Formula	Case	Theory	Remark	Result
CoSi2 thermal ALD with alternating CoCl2 and SiH4 pulses, CoCl2 first, on CoSi2(110) with mixed Co–Si termination	doses: 10 Pa for 2 s then 100 Pa for 10 s, with 5 s purges	a mean-field microkinetic model on RPBE//rev-vdW-DF2 (worse than guessing on published processes)	this model missed its lab check; growth may be false or begin too cold, as the functionals may put it too far downhill; growth from the precursor alone may be false; a dose's limit may be the assumed depth at some temperatures	lowest deposition temperature within the ALD window, scanned from 50 to 400 °C 50 °C; maximum deposition temperature within the ALD window, scanned from 50 to 400 °C 400 °C
thermal ALD of Cu on Cu(111) from Cu(hfac)(vtms), then O2, then H2	doses: 10 Pa for 2 s then 100 Pa for 10 s then 100 Pa for 10 s, with 5 s purges, hfac: hexafluoroacetylacetonate, vtms: vinyltrimethylsilane, SiC5H12	a mean-field microkinetic model on r²SCAN+rVV10//rev-vdW-DF2 (worse than guessing on published processes)	this model missed its lab check; a ligand's loss in the gas isn't simulated, so a lack of growth or a window may be false; the model has no sink for the precursor's carbon, so any that stays limits growth; saturation is unsure, as dense layers rebuild the surface; the window has gaps	lowest deposition temperature within the ALD window, scanned from 50 to 400 °C 150 °C